DFT results

Within PBEsol on HSE06 geometries, a Fe interstitial in GaN (charge +3, spin 5/2, about C3v symmetry, nucleus: Ga with 4 N at 1.93 to 2.05 Å, 3.99 Å from the atom with the most spin, mean of 3 alike) is found to have a CQ(⁶⁹Ga) of 31.7 MHz and a spin density integrated over the atom's Voronoi cell of 0.021 electrons.

Ga on Zn's site next to interstitial O in InGaZnO4 (P2/m) (Ga and Zn ordered in rows, charge 0, spin 1/2, about C1 symmetry, nucleus: Ga with 5 O at 1.82 to 2.25 Å, 4.21 Å from the atom with the most spin) was studied in DD-PBE0 on HSE06 geometries (remark: this charge is never the stable one), where its CQ(⁶⁹Ga) equals 19.8 MHz and its spin density integrated over the atom's Voronoi cell equals 0.003 electrons.

N on O's site next to interstitial H in beta-Ga2O3 (C2/m) (charge +1, spin 1/2, on the O site with 3 Ga at a mean 1.87 Å, about C1 symmetry, nucleus: Ga with 3 O at 1.83 to 1.87 Å and 1 N at 1.89 Å, 1.89 Å from the atom with the most spin) was studied in DD-PBE0 on HSE06 geometries (remark: this charge is never the stable one), where its CQ(⁶⁹Ga) equals 15.3 MHz and its spin density integrated over the atom's Voronoi cell equals -0.001 electrons.